Calculated properties

Formula; Space group; Case; Method; Remark; Result
ordered PtSe1.5Te0.5; C2/m; two-dimensional (2D) nanosheet, 2L; rVV10; -; E_vac − E_CBM 4.82 eV
Fe5Co3PdNi; P4mm; -; vdW-DF; doubtful: it includes the strain energy of another functional's geometry; formation energy per atom 0.02 eV atom⁻¹
VCr3 (0 1 0) surface; Cmcm; d_slab = 8.0 Å; DFT-r2SCAN; -; N(E) within ~0.2 eV of E_F 0.866 states/eV per atom
ordered In1.5Al0.5O3; P-6m2; neutral vacant O site (next to 4 In), 30-atom simulation cell, with respect to the elemental phases; SevenNet-0 (machine-learned potential); -; defect formation energy 3.45 eV
Hf2SnSb3; P-4m2; neutral interstitial C atom, 24-atom simulation cell, with respect to the elemental phases; DFT-r2SCAN; -; defect formation energy 1.48 eV
Hf2N2O; P21/m; -; HISS; -; calculated E_g^dir 3.390 eV
MnPt3Cu; Cmcm; -; SevenNet-0 (machine-learned potential); not the ground state; formation energy per atom -0.20 eV atom⁻¹
CoNiAgSb4; C2/m; -; DFT-r2SCAN; doubtful: it includes the strain energy of another functional's geometry; formation energy per atom 0.02 eV atom⁻¹
Ti2GaN; -; (11-20)-oriented film, approximately 9 Å thick, indexed in the ordered unit cell, with Hf on the outermost Ti sites; HSEsol; -; calculated band gap 0.00 eV
NbWMo2; Immm; -; r2SCAN+rVV10; -; "N(E) within ~0.2 eV of E_F 0.419 states/eV per atom; mean magnitude of the group velocity on the Fermi surface 7.881 10⁵ m/s"
Pt4AgCu5 (1 0 1) surface; P4/mmm; d_slab = 8.1 Å; optPBE-vdW; -; WF 5.03 eV
Ga2B4As3Sb3; P3m1; -; mTASK; -; "calculated largest spacing between adjacent energy levels near the Fermi level 0.600 eV; calculated energy of the lowest unoccupied state relative to the highest occupied state 0.600 eV"
EuMg2Sb2; P-3m1; Yb at the Eu position, site fraction 1/6; MACE-MPA-0 (machine-learned potential); -; ΔE_sub 0.22 eV
SrCu2SnSb2; P-3m1; P at the Sb position, site fraction 1/8; r2SCAN+SOC; -; ΔE_sub -0.24 eV
AgNi2GaF8; Cmmm; -; DFT-PBEsol; -; calculated band gap 0.23 eV
Sb2SSe2; R-3m; -; DFT (LDA); -; bulk modulus 48 GPa
MgZnPb6S6Se2; Imm2; -; HSEsol; -; calculated band gap 0.60 eV
Ac2O2BrCl; P4mm; -; MACE-MPA-0 (machine-learned potential); -; volume 22.7 Å³ per atom
spinel ZnGa2O4; Fd-3m; Bi substituting for Zn, 1 in 4; DFT-HSE06; -; "calculated largest spacing between adjacent energy levels near the Fermi level 2.677 eV; calculated energy of the lowest unoccupied state relative to the highest occupied state 0.000 eV"
Nb2CSTe; P3m1; Bi at the Te position, site fraction 1/7; r2SCAN+D3(BJ); -; "unit-cell parameter a 3.332 Å; cell length c 9.149 Å; mean dopant-site bond length (CN = 3) 3.067 Å; atomic volume change ΔΩ/Ω_0 0.576 %"
H2InAsO5; P-1; -; M05-2X; -; "calculated largest spacing between adjacent energy levels near the Fermi level 8.038 eV; calculated energy of the lowest unoccupied state relative to the highest occupied state 8.038 eV"
ScAgGa; P-62m; (10-10) surface, 6.4 Å film; DFT-r2SCAN; -; WF 3.93 eV
G-phase Ti6Co7Al16; -; -; DFT-HSE06; -; formation energy per atom -0.41 eV atom⁻¹
Sc4PN3; Pm-3m; -; DFT-PBEsol; -; "G_Hill 121.9 GPa; Young's modulus E in the Hill approximation 292.0 GPa; highest Γ-point phonon frequency of the simulation cell 549.0 cm-1; isotropic Poisson ratio (VRH) 0.198; polycrystalline longitudinal sound velocity 8.957 km s⁻¹; speed of sound (shear waves, polycrystal) 5.498 km s⁻¹"
Na4La2TcReN8; C2; -; DFT-r2SCAN; -; "energy at which optical absorption first reaches 10 per micrometre 2.354 eV; R(589 nm) 25.72 %; real refractive index (589 nm) 3.050; optical constant k at λ = 589 nm 0.146; real refractive index (193 nm) 2.098; optical constant k at λ = 193 nm 1.309"
tetragonal InTe; I4/mcm; Hf at the In position (10-fold site), site fraction 1/16; AM05; doubtful: it includes the strain energy of another functional's geometry; ΔE_sub 0.56 eV
Y3Sb2S (10-10) surface; P-3m1; d_slab = 7.2 Å; DFT-r2SCAN; -; "avg. NN distance r_NN 2.837 Å; separation of the film's two opposite outermost atomic planes 6.156 Å; shortest interatomic contact 2.611 Å"
SnGe2Si4; Cm; Sb at the Sn position (next to 4 Si), site fraction 1/6; r2SCAN+SOC; -; calculated energy of the lowest unoccupied state relative to the highest occupied state 0.000 eV
ZrPtGa2; Pnma; -; DFT-PBEsol; -; "N(E) within ~0.4 eV of E_F 0.249 states/eV per atom; G_Hill 79.00 GPa; Young's modulus E in the Hill approximation 201.3 GPa; isotropic Poisson ratio (VRH) 0.274; polycrystalline longitudinal sound velocity 4.857 km s⁻¹; speed of sound (shear waves, polycrystal) 2.709 km s⁻¹"
CrIr2Zn; P4/mmm; neutral interstitial H atom, 32-atom supercell; GAM; -; N(E) within ~0.4 eV of E_F 0.740 states/eV per atom
Pd3Se4; I41/amd; Te at the Se position, site fraction 1/16; r2SCAN+SOC; -; N(E) within ~0.4 eV of E_F 0.498 states/eV per atom
Ta2NbW2Mo2; Amm2; -; HISS; doubtful: it includes the strain energy of another functional's geometry; alloy formation enthalpy from the Fmmm parent compounds Ta3W2Mo2 and Nb3W2Mo2 0.529 meV/atom